Simulation summary

Formula; Symmetry; Case; Method; Remark; Formation energy per atom [eV atom⁻¹]
CrNiKF₆; Imma; -; PBE+U; -; -2.9
PdFeMn; Cm; -; vdW-DF; doubtful: it includes the strain energy of another functional's geometry; 0.1
SnSi₁₁; Pmm2; -; DFT-LDA; doubtful: it includes the strain energy of another functional's geometry; 0.1
La2NiInSb4; P-4m2; -; r2SCAN meta-GGA; -; -0.7
MgCd2SnO4; P3m1; -; DFT (PBE); -; -1.3
SnHf₃Se₈; C2/m; -; PET-MAD-S 1.6 (machine-learned potential); -; -1.1
NbTaHf₂C₄; Imma; Imma chemical order, 62% hetero-pairs; DFT (PBEsol); doubtful: it includes the strain energy of another functional's geometry; -0.9
AuLa₄LiO₈; Cmmm; -; PBE+D3(BJ); doubtful: it includes the strain energy of another functional's geometry; -2.7
Al2PAs; Cc; -; MACE-MPA-0 (machine-learned potential); -; -0.6
CaZnO2; P3m1; -; r2SCAN meta-GGA; -; -2.2
Ti₂SnBaO₆; P4/mmm; -; MACE-MPA-0 (machine-learned potential); -; -2.8
MoSnS₃Se; P3m1; -; rVV10; -; -0.4
ReW₂NbS₈; P3m1; -; DFT-LDA; doubtful: it includes the strain energy of another functional's geometry; -0.9
VTiPb₂O₆; P4/mmm; -; DFT (PBE); -; -2.0
Pb₈SnSi; Cm; -; DFT (PBEsol); -; 0.3
orthorhombic nickel monogermanide; Pnma; -; DFT-LDA; -; -0.3
Mn₃SiC; I4/mcm; -; DFT (PBE); -; -0.2
Al₃YIn₄N₈; Cm; -; PET-MAD-S 1.6 (machine-learned potential); -; -0.8
InScO₂Se; P2/m; -; MACE-MPA-0 (machine-learned potential); -; -1.8
Rb2MgZnH6; Fm-3m; -; DFT (PBEsol); -; -0.2
GeBiSbS₄; I4̄m2; -; SCAN; doubtful: it includes the strain energy of another functional's geometry; -0.2
TiZr₃N₂; Imma; ordered, space group Ima2; DFT (PBE); -; -1.2
γ′-Fe₄C; -; FM ordering; DFT (PBE); -; 0.1
Cd₃ZnS₃Se; P1; P1 chemical order, 46% hetero-pairs; DFT (PBEsol); -; -0.6
GeSb2S4; I-4m2; -; r2SCAN+rVV10; doubtful: it includes the strain energy of another functional's geometry; -0.2
In2TeSe; P4/mmm; -; r2SCAN meta-GGA; -; -0.2
TiHfPb₂O₆; I4mm; -; DFT-LDA; doubtful: it includes the strain energy of another functional's geometry; -2.7
In₂BAsSb₂; P3m1; -; PET-OMat-S (machine-learned potential); -; 0.2
TaSbO₅; I4mm; -; SevenNet-0 (machine-learned potential); -; -2.0
Hg₂Zn₂SeTe₃; Pmm2; -; PW91; doubtful: it includes the strain energy of another functional's geometry; -0.3
CuMgO₂; P4mm; -; DFT-LDA; doubtful: it relaxed to a cell whose proportions differ from the given one's by over 8%; -1.6
PtNiCuAl; P4mm; -; DFT (PBE); doubtful: it includes the strain energy of another functional's geometry; -0.3